{"formula": "AlN", "sg": "P6_3mc", "case": "wurtzite, (0001)[1-100] shear, all other stress components relaxed", "xc": "PBEsol", "remark": "not checked against measurements", "shear strain (engineering) at peak stress [%]": 28}
{"formula": "reaction Al(C2H5)2(EtCp)* → Al(C2H5)2* + (EtCp)* on Al/Ni-terminated NiAl(110)", "xc": "r²SCAN+rVV10//rev-vdW-DF2", "remark": "the same calculation in rev-vdW-DF2 missed its lab check; a bond is so stretched that an adsorbate may be little more than its pieces; only an estimate, as no saddle converged", "activation barrier relative to the adsorbed reactant [eV]": 0.43}